Calculated properties

Crystal & Symmetry & System & Functional & Remark & Substitution energy [eV] \\
\hline
Mo5Si3 & C2/c, #15 & zirconium on the molybdenum site (Zr_Mo) (6-fold site), substituted fraction x = 1/20 & DFT (PBEsol) & - & 0.1 \\
orthorhombic GaLaO3 & - & germanium on the oxygen site (Ge_O) (site 1 of 2), substituted fraction x = 1/24 & hybrid DFT (HSE06) & - & 9.0 \\
Ga4Rh3 & R-3m, #166 & gold on the rhodium site (Au_Rh) (14-fold site), substituted fraction x = 1/12 & r2SCAN+SOC & - & 1.3 \\
C3MoTi2W & P1, #1 & scandium on the titanium site (Sc_Ti) (site 2 of 2), substituted fraction x = 1/8 & BEEF-vdW & doubtful: it includes the strain energy of another functional's geometry & 0.6 \\
tetradymite-type Bi2SeTe2 & - & oxygen on the selenium site (O_Se), substituted fraction x = 1/7 & r2SCAN+rVV10 & doubtful: it includes the strain energy of another functional's geometry & -0.2 \\
2H-AlCuO2 & - & cadmium on the copper site (Cd_Cu), substituted fraction x = 1/8 & DFT (PBEsol) & - & 1.3 \\
CoGeNb & F-43m, #216 & tungsten on the niobium site (W_Nb), substituted fraction x = 1/8 & DFT (PBEsol) & - & 1.8 \\
Pd7Sb2Sn & Fmmm, #69 & germanium on the antimony site (Ge_Sb), substituted fraction x = 1/6 & PET-OMat-S (machine-learned potential) & - & -0.2 \\
Cr6GaGe & Pm-3 & Sn substituting for Ga, 1 in 4 & DFT (r2SCAN) & - & 1.5 \\
Ag2Al4Cu3Ti & Cm, #8 & lithium on the silver site (Li_Ag) (13-fold site), substituted fraction x = 1/6 & hybrid DFT (HSE06) & - & -0.3 \\
HfNb3V2N6 & P3m1 & Ti substituting for Hf, 1 in 4 & hybrid DFT (HSE06) & - & -0.6 \\
Rb2NaHgF6 & Fm-3m & Cd substituting for Hg, 1 in 4 & DFT (r2SCAN) & doubtful: the cells may differ in a second way, such as a distortion that only some of them made, so their differences needn't come from the stated change & -2.3 \\
SbSeCl & - & Br substituting for Cl in a sheet, 1 in 12 & DFT (r2SCAN) & - & 0.2 \\
InIr2Zr & P4/mmm, #123 & yttrium on the zirconium site (Y_Zr), substituted fraction x = 1/8 & DFT (PBEsol) & - & -0.1 \\
InAl2As3 & Cc & Pb substituting for Al (site 1 of 2), 1 in 12 & r2SCAN+rVV10 & doubtful: it includes the strain energy of another functional's geometry & 2.1 \\
211 MAX phase AlCNb2 & - & platinum on the niobium site (Pt_Nb), substituted fraction x = 1/16 & PET-OMat-S (machine-learned potential) & - & 1.7 \\
AlNbRu2 & Fm-3m, #225 & gallium on the ruthenium site (Ga_Ru), substituted fraction x = 1/16 & hybrid DFT (HSE06) & - & 2.9 \\
Cl5Cs2Sc & P4/mmm, #123 & hafnium on the scandium site (Hf_Sc), substituted fraction x = 1/4 & DFT-LDA & doubtful: it includes the strain energy of another functional's geometry & 2.1 \\
MoNTa & P4/nmm, #129 & silver on the tantalum site (Ag_Ta), substituted fraction x = 1/8 & PET-OMat-S (machine-learned potential) & - & 4.2 \\
ZnAlPS & R3m & boron substitutional on zinc, 1 in 16 & DFT-LDA & doubtful & 3.1 \\
LaPd4Zn8 & C2/m & Cd substituting for Zn (14-fold site), 1 in 16 & TM & doubtful: it includes the strain energy of another functional's geometry & 0.1 \\
As3Ra & C2/m, #12 & lanthanum on the radium site (La_Ra), substituted fraction x = 1/8 & hybrid DFT (HSE06) & doubtful: it includes the strain energy of another functional's geometry & 0.0 \\
AlCNbZr & P63mc, #186 & indium on the aluminum site (In_Al), substituted fraction x = 1/8 & PET-OMAD-S (machine-learned potential) & - & 0.1 \\
Cu4MnTe4 & I-42m & Fe substituting for Mn, 1 in 4 & PET-OMat-S (machine-learned potential) & - & 0.7 \\